Relaxed structures from a DFT study of these cases:
- a layer of atomic F on the Cu(100) surface; 5.1 F atoms/nm²
- subsurface interstitial F under the Cu(100) surface
- inward diffusion of F at the Cu(100) surface
- outward diffusion of F at the Cu(100) surface
- the transition state for diffusion of F into the Cu(100) surface

They can include metastable forms, forms that only their symmetry keeps from distorting, and reference structures, such as a clean host or a free molecule. Many lattices were held, and may come from another functional. Learned potentials proposed many of the starting structures, and made any amorphous part.

A slab (63 Cu and 3 F atoms), relaxed in rev-vdW-DF2 with the first 18 atoms held:
66
Lattice="7.6515 0 0 0 7.6515 0 0 0 24.3" pbc="T T F"
Cu 1.275 1.275 5.5
Cu 3.826 1.275 5.5
Cu 6.376 1.275 5.5
Cu 1.275 3.826 5.5
Cu 3.826 3.826 5.5
Cu 6.376 3.826 5.5
Cu 1.275 6.376 5.5
Cu 3.826 6.376 5.5
Cu 6.376 6.376 5.5
Cu 0 0 7.303
Cu 2.55 0 7.303
Cu 5.101 0 7.303
Cu 0 2.55 7.303
Cu 2.55 2.55 7.303
Cu 5.101 2.55 7.303
Cu 0 5.101 7.303
Cu 2.55 5.101 7.303
Cu 5.101 5.101 7.303
Cu 1.275 1.271 9.109
Cu 3.825 1.277 9.112
Cu 6.377 1.273 9.106
Cu 1.275 3.828 9.104
Cu 3.826 3.824 9.111
Cu 6.377 3.827 9.107
Cu 1.273 6.377 9.107
Cu 3.827 6.378 9.105
Cu 6.376 6.377 9.107
Cu 5.105 0.002 10.916
Cu 0.002 2.547 10.908
Cu 5.111 2.547 10.913
Cu 2.541 2.552 10.912
Cu -0.001 5.104 10.914
Cu 2.55 5.109 10.909
Cu 5.103 5.107 10.909
Cu 2.55 7.642 10.912
Cu 7.646 7.645 10.92
Cu 1.266 1.255 12.709
Cu 3.823 1.28 12.695
Cu 6.394 1.262 12.735
Cu 1.264 3.842 12.713
Cu 3.828 3.839 12.686
Cu 6.39 3.835 12.708
Cu 1.261 6.369 12.735
Cu 3.835 6.38 12.73
Cu 6.377 6.37 12.74
Cu 2.543 2.579 14.444
Cu 5.112 2.57 14.45
Cu 5.081 0.028 14.536
Cu 0.023 2.531 14.526
Cu 2.565 5.106 14.518
Cu 5.082 5.1 14.525
Cu 2.56 7.645 14.489
Cu 7.645 5.065 14.594
Cu 7.645 7.616 14.603
Cu 1.466 1.207 16.275
Cu 6.264 1.231 16.305
Cu 1.388 3.706 16.315
Cu 6.213 3.786 16.296
Cu 6.325 6.345 16.324
Cu 1.294 6.382 16.332
Cu 3.817 2.221 16.461
Cu 3.696 7.437 16.619
Cu 3.862 4.693 16.662
F 7.287 2.539 17.529
F 2.014 5.062 17.717
F 4.828 6.236 17.772

A slab (63 Cu and 3 F atoms), relaxed in rev-vdW-DF2 with the first 18 atoms held:
66
Lattice="7.6515 0 0 0 7.6515 0 0 0 24.3" pbc="T T F"
Cu 1.275 1.275 5.5
Cu 3.826 1.275 5.5
Cu 6.376 1.275 5.5
Cu 1.275 3.826 5.5
Cu 3.826 3.826 5.5
Cu 6.376 3.826 5.5
Cu 1.275 6.376 5.5
Cu 3.826 6.376 5.5
Cu 6.376 6.376 5.5
Cu 0 0 7.303
Cu 2.55 0 7.303
Cu 5.101 0 7.303
Cu 0 2.55 7.303
Cu 2.55 2.55 7.303
Cu 5.101 2.55 7.303
Cu 0 5.101 7.303
Cu 2.55 5.101 7.303
Cu 5.101 5.101 7.303
Cu 1.27 1.27 9.112
Cu 3.831 1.27 9.118
Cu 6.38 1.274 9.117
Cu 1.271 3.832 9.104
Cu 3.828 3.831 9.113
Cu 6.372 3.834 9.113
Cu 1.268 6.375 9.108
Cu 3.827 6.367 9.113
Cu 6.375 6.371 9.112
Cu 0.012 2.583 10.908
Cu 2.528 2.571 10.883
Cu 5.117 2.555 10.922
Cu 2.527 5.095 10.93
Cu 5.101 5.097 10.948
Cu 7.641 5.105 10.946
Cu 2.54 7.616 10.906
Cu 5.113 7.627 10.928
Cu 7.65 7.636 10.931
Cu 3.707 1.322 12.58
Cu 1.307 1.303 12.75
Cu 6.523 1.353 12.669
Cu 3.801 3.79 12.731
Cu 1.234 3.844 12.778
Cu 6.355 3.823 12.818
Cu 3.789 6.28 12.75
Cu 6.394 6.315 12.799
Cu 1.266 6.383 12.769
F 5.014 0.474 13.903
Cu 0.135 0.087 14.512
Cu 2.621 2.56 14.54
Cu 2.437 5.094 14.583
Cu 2.633 7.601 14.63
Cu 5.199 2.465 14.738
Cu 0.066 2.607 14.677
Cu 4.928 4.847 14.663
Cu 7.484 5.151 14.744
Cu 5.623 6.96 15.414
Cu 4.064 0.994 16.449
Cu 1.556 1.397 16.364
Cu 1.249 3.946 16.438
Cu 1.128 6.581 16.352
Cu 3.781 3.45 16.492
Cu 3.616 6.167 16.543
Cu 6.748 1.059 16.568
Cu 6.373 3.518 16.576
Cu 6.568 6.013 17.244
F 2.843 4.682 17.777
F 6.523 4.436 18.327

A slab (63 Cu and 3 F atoms), relaxed in rev-vdW-DF2 with the first 18 atoms held:
66
Lattice="7.6515 0 0 0 7.6515 0 0 0 24.3" pbc="T T F"
Cu 1.275 1.275 5.5
Cu 3.826 1.275 5.5
Cu 6.376 1.275 5.5
Cu 1.275 3.826 5.5
Cu 3.826 3.826 5.5
Cu 6.376 3.826 5.5
Cu 1.275 6.376 5.5
Cu 3.826 6.376 5.5
Cu 6.376 6.376 5.5
Cu 0 0 7.303
Cu 2.55 0 7.303
Cu 5.101 0 7.303
Cu 0 2.55 7.303
Cu 2.55 2.55 7.303
Cu 5.101 2.55 7.303
Cu 0 5.101 7.303
Cu 2.55 5.101 7.303
Cu 5.101 5.101 7.303
Cu 1.277 1.276 9.109
Cu 3.826 1.277 9.107
Cu 6.376 1.277 9.107
Cu 1.276 3.825 9.106
Cu 3.827 3.826 9.107
Cu 6.376 3.825 9.109
Cu 1.275 6.378 9.107
Cu 3.825 6.376 9.107
Cu 6.377 6.378 9.107
Cu 0 0.009 10.913
Cu 2.552 0.003 10.913
Cu 5.099 0.005 10.914
Cu 0.005 2.55 10.914
Cu 5.102 2.549 10.912
Cu 2.552 2.553 10.914
Cu 0.004 5.102 10.915
Cu 2.545 5.097 10.91
Cu 5.102 5.104 10.91
Cu 1.289 1.278 12.724
Cu 3.824 1.28 12.726
Cu 6.376 1.287 12.723
Cu 1.281 3.82 12.73
Cu 3.833 3.826 12.717
Cu 6.373 3.827 12.706
Cu 1.277 6.385 12.708
Cu 3.816 6.367 12.707
Cu 6.37 6.384 12.699
Cu 7.636 0.009 14.515
Cu 0.011 2.565 14.523
Cu 2.586 2.56 14.549
Cu 5.113 2.557 14.547
Cu 2.536 5.09 14.528
Cu 5.089 5.114 14.525
Cu 7.638 5.13 14.483
Cu 2.561 7.617 14.533
Cu 5.092 7.64 14.496
Cu 1.321 1.271 16.24
Cu 3.827 1.249 16.31
Cu 6.471 1.37 16.31
Cu 1.294 3.765 16.312
Cu 6.385 3.859 16.265
Cu 1.246 6.435 16.302
Cu 3.759 6.38 16.334
Cu 6.34 6.416 16.295
Cu 3.859 3.74 16.35
F 0.218 5.081 17.535
F 5.345 0.227 17.564
F 3.65 5.055 17.785

A slab (63 Cu and 3 F atoms), relaxed in rev-vdW-DF2 with the first 18 atoms held:
66
Lattice="7.6515 0 0 0 7.6515 0 0 0 24.3" pbc="T T F"
Cu 1.275 1.275 5.5
Cu 3.826 1.275 5.5
Cu 6.376 1.275 5.5
Cu 1.275 3.826 5.5
Cu 3.826 3.826 5.5
Cu 6.376 3.826 5.5
Cu 1.275 6.376 5.5
Cu 3.826 6.376 5.5
Cu 6.376 6.376 5.5
Cu 0 0 7.303
Cu 2.55 0 7.303
Cu 5.101 0 7.303
Cu 0 2.55 7.303
Cu 2.55 2.55 7.303
Cu 5.101 2.55 7.303
Cu 0 5.101 7.303
Cu 2.55 5.101 7.303
Cu 5.101 5.101 7.303
Cu 1.284 1.279 9.11
Cu 3.822 1.278 9.114
Cu 6.378 1.279 9.118
Cu 1.282 3.829 9.112
Cu 3.823 3.822 9.111
Cu 6.381 3.827 9.118
Cu 1.281 6.374 9.111
Cu 3.821 6.37 9.106
Cu 6.382 6.371 9.113
Cu 0.03 0.007 10.907
Cu 0.026 2.562 10.93
Cu 2.556 2.557 10.939
Cu 5.092 2.559 10.923
Cu 0.027 5.107 10.933
Cu 2.559 5.097 10.943
Cu 5.086 5.098 10.915
Cu 2.56 7.64 10.929
Cu 5.075 7.622 10.887
Cu 6.297 1.189 12.588
Cu 1.385 1.259 12.743
Cu 6.361 3.905 12.683
Cu 6.371 6.397 12.701
Cu 3.831 1.231 12.773
Cu 3.835 3.799 12.792
Cu 1.328 3.873 12.787
Cu 3.817 6.325 12.779
Cu 1.295 6.419 12.769
F 7.451 2.245 14.017
Cu 5.198 2.501 14.496
Cu 7.593 5.321 14.496
Cu 5.132 7.567 14.528
Cu 5.138 5.062 14.633
Cu 0.018 0.095 14.674
Cu 2.791 2.502 14.73
Cu 2.528 5.018 14.666
Cu 2.579 7.574 14.662
Cu 0.646 3.281 15.507
Cu 4.105 1.089 16.379
Cu 1.223 6.331 16.387
Cu 3.822 6.259 16.433
Cu 1.48 1.22 16.478
Cu 4.514 3.544 16.525
Cu 6.503 1.961 16.574
Cu 6.224 7.151 16.619
Cu 6.694 4.567 16.722
Cu 2.157 3.978 17.02
F 7.39 6.09 17.918
F 3.665 4.772 18.012

A slab (63 Cu and 3 F atoms), relaxed in rev-vdW-DF2 with the first 18 atoms held:
66
Lattice="7.6515 0 0 0 7.6515 0 0 0 24.3" pbc="T T F"
Cu 1.275 1.275 5.5
Cu 3.826 1.275 5.5
Cu 6.376 1.275 5.5
Cu 1.275 3.826 5.5
Cu 3.826 3.826 5.5
Cu 6.376 3.826 5.5
Cu 1.275 6.376 5.5
Cu 3.826 6.376 5.5
Cu 6.376 6.376 5.5
Cu 0 0 7.303
Cu 2.55 0 7.303
Cu 5.101 0 7.303
Cu 0 2.55 7.303
Cu 2.55 2.55 7.303
Cu 5.101 2.55 7.303
Cu 0 5.101 7.303
Cu 2.55 5.101 7.303
Cu 5.101 5.101 7.303
Cu 1.275 1.275 9.107
Cu 3.824 1.275 9.109
Cu 6.373 1.274 9.107
Cu 1.275 3.823 9.107
Cu 3.824 3.824 9.108
Cu 6.373 3.824 9.107
Cu 1.273 6.377 9.108
Cu 3.823 6.379 9.108
Cu 6.372 6.376 9.107
Cu 2.545 0.001 10.916
Cu 5.094 0.003 10.913
Cu 7.643 0.004 10.91
Cu 2.549 2.548 10.913
Cu 5.095 2.547 10.912
Cu 7.646 2.546 10.912
Cu 2.548 5.1 10.911
Cu 5.091 5.099 10.908
Cu 7.646 5.1 10.912
Cu 1.27 1.275 12.718
Cu 3.817 1.272 12.729
Cu 6.358 1.274 12.728
Cu 1.27 3.817 12.702
Cu 3.82 3.814 12.722
Cu 6.361 3.82 12.705
Cu 1.27 6.381 12.701
Cu 3.818 6.377 12.718
Cu 6.357 6.379 12.7
Cu 7.639 0.003 14.517
Cu 7.641 2.543 14.522
Cu 2.521 2.556 14.535
Cu 5.1 2.553 14.541
Cu 2.543 5.092 14.509
Cu 5.076 5.096 14.523
Cu 7.644 5.106 14.453
Cu 2.52 7.631 14.53
Cu 5.093 7.626 14.54
Cu 3.811 1.261 16.235
Cu 1.337 1.281 16.34
Cu 6.292 1.277 16.343
Cu 3.825 3.741 16.344
Cu 1.272 3.807 16.276
Cu 6.35 3.815 16.261
Cu 1.278 6.391 16.278
Cu 3.822 6.433 16.342
Cu 6.346 6.381 16.266
F 0.046 5.112 17.487
F 7.644 1.232 17.772
F 3.546 5.094 17.756
